Simulation summary

Be2HgSe3 [Fdd2]
functional: r2SCAN+rVV10
net magnetic moment: 0.00 μB per atom

CuBiOS [P4/nmm]
functional: hybrid DFT (HSE06)
net magnetic moment: 0.00 μB per atom